Crystal; Symmetry; Method; Remark; Energy of mixing from MgSiO3 and MgTiO3 in the R3c structure [meV/atom]
Mg2TiSiO6; R3; DFT (PBE); doubtful: it includes the strain energy of another functional's geometry; -4.160